Computed values

Silicon substituting for aluminum in YAB (YAl3B4O12) (in the growth regime where the defect forms most readily) was studied in r2SCAN with HSE06 band edges, where its formation energy with Fermi level at valence band top (charge +1) equals -3.05 eV, its formation energy with Fermi level at valence band top (charge 0) equals 3.21 eV and its formation energy with Fermi level at valence band top (charge -1) equals 10.05 eV.
Within r2SCAN with HSE06 band edges, chromium substituting for lithium in ferroelectric NbLiO3 (#161) (in the growth regime where the defect forms most readily) (remark: further charges may be stable) is found to have a formation energy with Fermi level at valence band top (charge +5) of -12.41 eV, a formation energy with Fermi level at valence band top (charge +4) of -11.10 eV, a formation energy with Fermi level at valence band top (charge +3) of -9.64 eV and a formation energy with Fermi level at valence band top (charge +2) of -7.75 eV.
Si vacancy in Ag2HgSiS4 (I-42m) (in the growth that favours it most) was studied in r2SCAN with HSE06 band edges, where its formation energy with Fermi level at valence band top (charge -2) equals 4.29 eV, its formation energy with Fermi level at valence band top (charge -3) equals 6.21 eV and its formation energy with Fermi level at valence band top (charge -4) equals 8.05 eV.
Within r2SCAN with HSE06 band edges, an oxygen vacancy in Al4GeO8 (#12) (Wyckoff position 4i (0.36, 0, 0.54), at the chemical potential limit that most favours the defect) (remark: further charges may be stable) is found to have a formation energy with Fermi level at valence band top (charge +2) of -3.36 eV, a formation energy with Fermi level at valence band top (charge +1) of 0.77 eV and a formation energy with Fermi level at valence band top (charge 0) of 4.49 eV.
Nitrogen substituting for oxygen in Nb3TaLi4O12 (#146) (Wyckoff position 9b at (0.01, 0.38, 0.97), most favourable chemical potential limit for the defect) was studied in r2SCAN with HSE06 band edges, where its formation energy with Fermi level at valence band top (charge +3) equals -3.53 eV, its formation energy with Fermi level at valence band top (charge +2) equals -1.66 eV, its formation energy with Fermi level at valence band top (charge 0) equals 2.85 eV and its formation energy with Fermi level at valence band top (charge -1) equals 4.81 eV.
Zinc on the cadmium site in Zn4CdSe5 (#119) (in the growth regime where the defect forms most readily) was studied in r2SCAN with HSE06 band edges, where its formation energy with Fermi level at valence band top (charge 0) equals -0.03 eV.
A germanium vacancy in HgAg4Ge2S7 (#9) (4a site at x = 0.35, y = 0.33, z = 0.78, growth conditions giving the lowest defect formation energy) was studied in r2SCAN with HSE06 band edges (remark: further charges may be stable), where its formation energy with Fermi level at valence band top (charge +2) equals 0.18 eV, its formation energy with Fermi level at valence band top (charge +1) equals 0.67 eV, its formation energy with Fermi level at valence band top (charge 0) equals 1.66 eV, its formation energy with Fermi level at valence band top (charge -1) equals 3.07 eV, its formation energy with Fermi level at valence band top (charge -2) equals 3.73 eV and its formation energy with Fermi level at valence band top (charge -3) equals 5.50 eV.
Within r2SCAN+rVV10 with HSE06 band edges, chlorine substituting for fluorine in SnPF7 (#1) (1a site at x = 0.54, y = 0.92, z = 0.87, growth conditions giving the lowest defect formation energy) is found to have a formation energy with Fermi level at valence band top (charge +2) of -2.41 eV, a formation energy with Fermi level at valence band top (charge +1) of -1.39 eV and a formation energy with Fermi level at valence band top (charge 0) of 0.52 eV.